Simulation summary

FeCoPd2Mn2Ni2 (P2/m) / PBEsol (remark: doubtful) / mean distance from Co to its 12 nearest neighbours: 2.511 Å / mean distance from Fe to its 12 nearest neighbours: 2.517 Å
Ir8In (I4/mmm) / r2SCAN / volume: 15 Å³ per atom